First-principles data

Q: What does CAM-B3LYP give for ordered Zn0.5Cd0.5Sn0.5Ge0.5As2 in P1 (remark: doubtful: it includes the strain energy of another functional's geometry)?
A: The ZnCdGe2As4–ZnCdSn2As4 mixing energy (P1 endmembers as reference) is 6.920 meV per atom.